Calculated properties

- Cs3(SeO4)F in #215: HSE06 hybrid DFT computed smallest valence-to-conduction band separation at the same k-point 6.03 eV
- HfMoO4(TeO3) in #147: HSE06 hybrid DFT computed smallest valence-to-conduction band separation at the same k-point 5.14 eV
- TlCo2SbO6 in #176, spin-unpolarized: r2SCAN meta-GGA computed smallest valence-to-conduction band separation at the same k-point 1.95 eV
- BaBeSi2O6 in #4: r2SCAN meta-GGA computed smallest valence-to-conduction band separation at the same k-point 6.20 eV
- (H3O)Mg(SO3F)3 in #146: r2SCAN+rVV10 computed smallest valence-to-conduction band separation at the same k-point 6.63 eV
- Bi2AlS4Cl in C2/m: HSE06+D3 computed smallest valence-to-conduction band separation at the same k-point 2.43 eV, crystallographic density D_x 6.04 g cm⁻³, energy relative to competing phases 4 meV/atom
- Ge2H3ICl2 in #1: rev-vdW-DF2 computed smallest valence-to-conduction band separation at the same k-point 3.15 eV
- Cs2NaTaS4 in #70: HSE06 hybrid DFT computed smallest valence-to-conduction band separation at the same k-point 3.81 eV